Simulation summary

Compound, Theory, Remark, Result
BiOI/SnSb₂Te₄ heterobilayer, HSE06 with r2SCAN's spin-orbit shift, -, theoretical bandgap of SnSb₂Te₄ 0.585 eV; theoretical bandgap of BiOI 2.01 eV
film of Cr(110) on LiYF₄(112), r2SCAN+rVV10, this method failed a lab check: a work of adhesion's change between two substrates, ideal work of separation (W_sep) 0.870 J m-2; work of adhesion W_ad (at most 2γ_metal) 0.869 J m-2; contact angle 136 degrees
film of tetragonal Ca₂ZnN₂(001) on cubic BaSnO₃(100), r2SCAN+rVV10 with HSE06 band edges, -, valence-band edge of Ca₂ZnN₂ above that of BaSnO₃ 2.41 eV; conduction-band edge of Ca₂ZnN₂ above that of BaSnO₃ 1.42 eV
V on a-SiO₂, r2SCAN with HSE06 band edges, a learned potential made the glass; doubtful, p-type Schottky barrier height 5.30 eV